When migration of Ru along a Σ3 [1-10](112) symmetric tilt grain boundary in fcc-Cu is calculated with RPBE (remark: the same calculation in r2SCAN missed its lab check; may depend on the cell's width), the ruthenium interstitial or interstitialcy migration barrier in the [1-10] direction is 0.76 eV.